r2SCAN with HSE06 band edges gives O vacancy in CaNb2O4 (space group Pbcm) (site 4d at 0.49 0.64 0.25) a luminescence band width at 300 K for capture of a hole by the defect with charge -1 of 0.33 eV. r2SCAN with HSE06 band edges predicts that the point defect Fe_{Mo} in tetragonal BaMo₄O₈(PO₄)₂ (space group I4̄2m) (remark: further charges may be stable) has an emission FWHM at 300 K for electron capture in charge state 0 of 0.64 eV. r2SCAN with HSE06 band edges gives the point defect Mg_{Si} in trigonal magnesium orthosilicate (space group P3̄m1) (remark: further charges may be stable) an emission FWHM at 300 K for electron capture in charge state -1 of 0.73 eV. r2SCAN+rVV10 with HSE06 band edges gives the point defect N_{Te} in tetragonal Al₂TeSe₂ (space group I4₁md) an emission FWHM at 300 K for electron capture in charge state 0 of 0.43 eV. r2SCAN with HSE06 band edges gives the point defect Se_{Cl} in PbFCl-type neodymium oxychloride an emission FWHM at 300 K for electron capture in charge state 0 of 0.53 eV. r2SCAN with HSE06 band edges predicts that the point defect F_{O} in monoclinic K₂Ca₆Si₄O₁₅ (space group P2/c) (4g site at (0.29, 0.49, 0.99)) has a luminescence band width at 300 K for capture of a hole by the defect with charge -1 of 0.82 eV. r2SCAN with HSE06 band edges gives the point defect V_{O} in LiNbO3-type zinc metagermanate (space group R3c) (remark: further charges may be stable) a luminescence band width at 300 K for capture of a hole by the defect with charge 0 of 0.67 eV. r2SCAN with HSE06 band edges gives the point defect N_{O} in columbite-type magnesium metavanadate (crystallographic site 8d, x/a = 0.25, y/b = 0.36, z/c = 0.4) (remark: further charges may be stable) a luminescence band width at 300 K for capture of a hole by the defect with charge -1 of 0.59 eV.